Calculated properties

## gaseous SbI3, name: antimony triiodide
ωB97X-D3(BJ) results
Hirshfeld charge on the Sb atom: 0.30 e
Hirshfeld charge on each I atom: -0.10 e

## gaseous Sb(OEt)⁺, doublet, cation of: ethoxoantimony
ωB97X-D3(BJ) results
Hirshfeld charge on the Sb atom: 0.90 e
Hirshfeld charge on the ethoxo ligand: 0.10 e
Hirshfeld spin population on the Sb atom: 0.90
Hirshfeld spin population on the ethoxo ligand: 0.10

## gaseous Sb(NMe2)2⁻, singlet, anion of: bis(dimethylamido)antimony
ωB97X-D3(BJ) results
Hirshfeld charge on the Sb atom: -0.19 e
Hirshfeld charge on each dimethylamido ligand: -0.40 e

## gaseous SbH2Et⁻, doublet, anion of: ethyldihydridoantimony
ωB97X-D3(BJ) results
remark: the ion is at best metastable
Hirshfeld charge on the Sb atom: -0.32 e
least positive Hirshfeld charge on one lone H on the central Sb: -0.18 e
most positive Hirshfeld charge on one lone H on the central Sb: -0.12 e
Hirshfeld charge on the ethyl ligand: -0.38 e
Hirshfeld spin population on the Sb atom: 0.55
lowest Hirshfeld spin population on one lone H on the central Sb: 0.03

## gaseous Sb(NH2)2⁻, singlet, anion of: diamidoantimony
ωB97X-D3(BJ) results
Hirshfeld charge on the Sb atom: -0.37 e
Hirshfeld charge on each amido ligand: -0.32 e

## gaseous SbHMe⁺, singlet, cation of: hydrido(methyl)antimony
ωB97X-D3(BJ) results
Hirshfeld charge on the Sb atom: 0.88 e
Hirshfeld charge on the lone H on the central Sb: 0.01 e
Hirshfeld charge on the methyl ligand: 0.11 e